compound; symmetry; theory; remark; ΔH_mix relative to Cu2ZnSnSe2Te2 (Fmm2) and Cu2ZnSnS2Te2 (Fmm2) [meV/atom]
Cu4Zn2Sn2Se3STe4; Cm; MS-PBEl; doubtful: it includes the strain energy of another functional's geometry; -0.264